Crystal; Space group; experiment; Functional; Computed widest gap near the Fermi level [eV]; Computed gap between filled and empty levels [eV]
trigonal rubidium potassium sodium antimonide (RbKNaSb); P-3m1; -; DD-r2SCANH; 1.392; 1.392
FeSi2; Cmce; band gap = 0.85 eV (β, direct, approximate); DFT-PBEsol; 0.744; 0.744